Simulation summary

Task: estimate the DFT-r2SCAN result for H diffusion along the Cu(111)/β-Si3N4(0001) coincidence interface (9:1 heterointerface supercell, azimuthal angle 0°, misfit strain of -0.3% and -0.3% accommodated in Si3N4) (remark: this method missed its lab check; an idealized interface).
Answer: activation energy for migration of interstitial H along [-101] 0.66 eV and activation energy for migration of interstitial H along [1-21] 0.66 eV

Q: What does PW6B95-D3(BJ)//ωB97X-D3(BJ) give for the metathesis reaction SiH(CH2CH3)(CH3)2 + Zn(C2H5)2 → SiH(CH2CH3)2(CH3) + Zn(C2H5)(CH3) in the gas phase (remark: not checked against measurements)?
A: The molar reaction enthalpy ΔrH at T = 298 K is -9.7 kJ mol⁻¹.

Q: What does harmonic transition-state theory on rev-vdW-DF2 give for the surface reaction C2H5* + O* ⟶ C2H4* + OH* on the Rh(100) slab (remark: this method missed its lab check on barriers; a lower path, on which other bonds change too, may exist)?
A: The log₁₀(k1/s⁻¹), forward step, per site with θ = 1 for each adsorbed reactant, T = 200 °C is 5.8, the log₁₀(k1/s⁻¹), forward step, per site with θ = 1 for each adsorbed reactant, T = 300 °C is 6.9, the log₁₀(k1/s⁻¹), forward step, per site with θ = 1 for each adsorbed reactant, T = 400 °C is 7.7 and the 300 °C reverse rate constant per site at unit coverages, log10(k/s⁻¹) is 3.6.

Q: What does PBEsol on HSE06 geometries give for a substitutional Pt atom neighboring a substitutional Ga atom in diamond cubic Si (charge 0, spin 1/2, about Cs symmetry, nucleus: Ga with 3 Si at 2.39 to 2.41 Å and 1 Pt at 2.50 Å, part of the defect, 2.5 Å from the atom with the most spin) (remark: the isotropic part lacks core polarization)?
A: The ⁶⁹Ga isotropic hyperfine coupling is -23.3 MHz and the dipolar hyperfine coupling T(⁶⁹Ga) (A∥ = A_iso + 2T) is 3.87 MHz.